Calculated properties

Compound; Symmetry; System; Method; Calculated E_gap [eV]
TaNbN2; No. 59; at a pressure of 2.5 GPa; optB88-vdW; 0.0